Computed values

sternbergite (Fe2AgS3) by r²SCAN → attenuation length at a wavelength of 30.4 nm from time-dependent DFT 36.0 nm, attenuation length at a wavelength of 58.4 nm from time-dependent DFT 13.5 nm, TDDFT reflectance at 30.4 nm 0.26 %, TDDFT reflectance at 58.4 nm 8.1 %